Calculated properties

Task: estimate the rev-vdW-DF2 result for an ordered monolayer of the alcohol C4H10O (R-OH → RO* + H*, R = butyl, H* on a surface anion) on bare tetragonal SrTiO3(001), SrO-ended (remark: not checked against measurements; a small difference, which magnifies errors).
Answer: differential reaction energy per molecule from 3.30 to 4.95 molecules/nm² (negative = favorable) -1.2 eV

Task: estimate the rev-vdW-DF2 result for an ordered monolayer of the thiol C6H5F9S (R-SH → RS* + H*, R = 1H,1H,2H,2H-perfluorohexyl, H* on a surface anion) on bare (10-10) surface of AlN (remark: not checked against measurements; a small difference, which magnifies errors).
Answer: differential reaction energy per molecule from 2.16 to 2.59 molecules/nm² (negative = favorable) -3.1 eV and differential reaction energy per molecule from 2.59 to 3.24 molecules/nm² (negative = favorable) -3.6 eV

Q: What does r2SCAN+rVV10 on rev-vdW-DF2 geometries give for an ordered monolayer of the carboxylic acid C11H5F17O2 (R-COOH → RCOO* + H*, R = 1H,1H,2H,2H-perfluorodecyl, H* on a surface anion) on pristine (110) surface of rutile TiO2 (remark: not checked against measurements; sensitive to the slab's thickness; a small difference, which magnifies errors)?
A: The differential reaction energy per molecule from 2.09 to 2.61 molecules/nm² (negative = favorable) is -2.7 eV.

Task: estimate the rev-vdW-DF2 result for an ordered monolayer of the sulfonic acid C12H26O3S (R-SO3H → RSO3* + H*, R = dodecyl, H* on a surface anion) on pristine (110) surface of rutile SnO2 (remark: not checked against measurements; sensitive to the slab's thickness; a small difference, which magnifies errors).
Answer: differential reaction energy per molecule from 2.33 to 3.11 molecules/nm² (negative = favorable) -2.8 eV

Task: estimate the BEEF-vdW on rev-vdW-DF2 geometries result for an ordered monolayer of the phosphonic acid C4H11O3P (R-PO(OH)2 → RPO3H* + ½ H2, R = butyl) on bare Rh(111) (remark: not checked against measurements; a small difference, which magnifies errors).
Answer: differential reaction energy per molecule from 3.22 to 4.02 molecules/nm² (negative = favorable) -0.7 eV and differential reaction energy per molecule from 4.02 to 4.60 molecules/nm² (negative = favorable) -1.5 eV